Computed values

compound, symmetry, case, functional, result
Ir4CaSrGe4, "Cmmm, #65", (001) plane strained biaxially by +1%, DFT (PBEsol), min. optical phonon freq. at Γ (imag. as negative) 74.70 cm^-1
Au2Pd3Hf, "Cmmm, #65", -, BEEF-vdW, V/N 17.2 Å^3/atom
Ga2AlZn3Y6, "Immm, #71", +2.4% [001] uniaxial strain, r2SCAN meta-GGA, min. optical phonon freq. at Γ (imag. as negative) 56.33 cm^-1
Cs4STe, R-3m, -, TASK, conduction-band effective mass 0.40 m0
CuRuMo6, "Pm-3, #200", -, MACE-MPA-0 (machine-learned potential), polycrystalline longitudinal sound velocity 6.082 km/s; shear sound speed (polycrystalline) 2.851 km/s; Debye temperature from elastic constants 386.6 K
TiHf2SSe5, "Cm, #8", under 3 GPa, rVV10, V/N 22.6 Å^3/atom
Ca4In, I4/m, -, TM, formation energy per atom -0.18 eV/atom
La4C4S3O, Cm, -, MACE-MPA-0+D3(BJ) (machine-learned potential), Debye temperature from elastic constants 252.2 K
Rb4HCl2Br, "P2/m, #10", -, PET-OMAD-S+D3(BJ) (machine-learned potential), Hill-averaged shear modulus GH 8.32 GPa; Young's modulus E in the Hill approximation 21.39 GPa; Voigt-Reuss-Hill Poisson ratio ν_VRH 0.285; polycrystalline longitudinal sound velocity 2.981 km/s; shear sound speed (polycrystalline) 1.634 km/s; Debye temperature from elastic constants 169.3 K
K2NbSbO6, Fm-3m, on the lattice of K2NbBiO6, mBJ, calculated VBM–CBM gap 2.36 eV
Zn3HgMg2Te6, "P3m1, #156", -, DFT (PBEsol), V/N 30.7 Å^3/atom
PtSrO3, "Imma, #74", -, HSE06 hybrid DFT, formation energy per atom -1.47 eV/atom
In3Al2NP4, R3m, -, PET-OMAD-S (machine-learned potential), Hill-averaged shear modulus GH 33.51 GPa; Young's modulus E in the Hill approximation 88.04 GPa; elastic constant C11 129.5 GPa; elastic constant C12 53.70 GPa; elastic constant C13 46.68 GPa; elastic constant C33 156.9 GPa
Hg4SSeTe2, "I-42m, #121", -, PET-OMAD-S (machine-learned potential), V/N 30.7 Å^3/atom
CdZnS2, "I-42d, #122", -, DFT (PBEsol), low-frequency dielectric constant 9.6
AgCdPO4, I-4, on the lattice of NaCdPO4, r2SCAN meta-GGA, min. optical phonon freq. at Γ (imag. as negative) 52.01 cm^-1; mean high-frequency relative permittivity 2.965; directionally averaged long-wavelength refractive index 1.722; birefringence n∥ − n⊥ relative to the optic axis -0.022